compound & space group & method & result \\
\hline
Mn$_{3}$Al$_{5}$ & I4/mmm & r²SCAN & mean Bader basin volume (Mn) 15.9 Å³; mean Bader basin volume (Al) 13.0 Å³ \\
Sr2TiTaO6 & P-1 & HSE & computed least direct gap 1.57 eV; computed band gap with spin-orbit coupling 1.31 eV \\